Calculated properties

With HSE06 hybrid DFT, we obtain for AgBi3O4Br2 (Amm2) a computed bandgap energy of 3.00 eV.

With DFT (PBEsol), we obtain for InRh2Hf2 (P4/mbm, tetragonal) a computed bandgap energy of 0.00 eV.

With HISS, we obtain for a HfGa2CdO6(11-20) slab (P-3m1, trigonal) (d_slab = 5.1 Å) a computed bandgap energy of 4.39 eV.

With r2SCAN+rVV10, we obtain for the (001) surface of UB12 (Fm-3m) (11.1 Å film) a computed bandgap energy of 0.00 eV. Measurements on bulk UB12 (cubic UB12 type, Fm-3m) find a band gap of 0 eV (a metal, no gap).

Calculations on a (0001) film of Co3Ti (around 8 angstroms thick, outermost titanium swapped out for platinum) with DFT (PBEsol) (remark: doubtful) yield a computed bandgap energy of 0.00 eV.

Calculations on Mo2WNb (F-43m, cubic) with HSE06 hybrid DFT yield a computed bandgap energy of 0.00 eV.

Calculations on a Pd3S2(0001) slab (R32, rhombohedral) (d_slab = 10.3 Å) with r2SCAN meta-GGA yield a computed bandgap energy of 0.00 eV.

With HSE06 hybrid DFT, we obtain for a Pd2YSi(100) slab (Pnma, orthorhombic) (d_slab = 10.9 Å) a computed bandgap energy of 0.00 eV.

With HSE12s, we obtain for a (110) film of InAuMgCa (around 12 Å in thickness, indices relative to the ordered structure's axes) a computed bandgap energy of 0.00 eV.

With HSE06 hybrid DFT, we obtain for the (10-10) surface of WRu5 (P-62m) (8.2 Å film) a computed bandgap energy of 0.00 eV.

Calculations on a rutile chromium(IV) oxide(100) slab (d_slab = 8.8 Å) with r2SCAN meta-GGA yield a computed bandgap energy of 0.00 eV.

With DFT (PBEsol), we obtain for an Al6AuPd5(001) slab (P2/m, monoclinic) (d_slab = 6.5 Å) a computed bandgap energy of 0.00 eV.